Computed values

the Al self-interstitial diffusing along a grain boundary in CsCl-type NiAl (Σ5 symmetric tilt, (310) plane, [001] axis) was studied in RPBE (remark: not checked against measurements; the defect's lowest form includes an antisite, and might come apart), where its point-defect segregation energy from bulk NiAl (negative if exothermic) equals -4.06 eV.
diffusion of the Al vacancy along the coincidence interface of NiAl(110) with Ru(0001) (domain matching at 8:15 surface unit cells, 30° twist, Ru carrying strains of -0.2% and -2.2%) was studied in DFT-r2SCAN (remark: this method missed its lab check; an idealized interface), where its point-defect segregation energy from bulk NiAl (negative if exothermic) equals -0.50 eV.
diffusion of the Ni self-interstitial along the coincidence interface of NiAl(110) with bcc Ta(110) (domain matching at 2:3 surface unit cells, 0° twist, Ta carrying strains of 0.1% and 0.1%) was studied in DFT-PBEsol (remark: the same calculation in r2SCAN missed its lab check; an idealized interface), where its point-defect segregation energy from bulk NiAl (negative if exothermic) equals -3.15 eV.
Within DFT-PBEsol, diffusion of the Al vacancy along the metastable form of the coincidence interface of NiAl(110) with N-terminated wurtzite AlN(000-1) (matched at 8:11 surface cells, rotated by 12.4°, AlN strained by 3.7% and -2.7%) (remark: the same calculation in r2SCAN missed its lab check; an idealized interface; the clean interface may be only metastable) is found to have a point-defect segregation energy from bulk NiAl (negative if exothermic) of -1.34 eV.